crystal; symmetry; system; functional; result
Cd2Al2Se3Te2; P-3m1, trigonal; fixed Mg2Al2Se3Te2 cell; DD-r2SCANH; calculated lowest direct bandgap 2.130 eV
CoSnO2; P6_3/mmc, hexagonal; -; hybrid DFT (HSE06); frequency of the lowest Γ-point optical mode (negative values denote imaginary frequencies) 40.86 cm-1
Zn3Ir; I4/mmm, tetragonal; -; HSEsol; frequency of the lowest Γ-point optical mode (negative values denote imaginary frequencies) 102.1 cm-1
Sn3PtS6Se2; P3m1, trigonal; +1.2% uniaxial strain parallel to [11-20]; rVV10; "strain-induced change in total energy 1.066 meV atom⁻¹; σ (uniaxial, tension positive) 1.193 GPa"